Computed values

| Crystal | Space group | System | Method | N(E) within ~0.4 eV of EF [states/eV per atom] | Spin polarization near the Fermi level [%] | net spin magnetization integrated over the cell [μ_B] | Maximum local spin moment [μ_B] |
|---|---|---|---|---|---|---|---|
| Cr4CuInS8 | F-43m, No. 216 | Ti_Cr center, sublattice concentration 1/8 | PBEsol | 0.197 | -52.85 | 20 | 2.727 |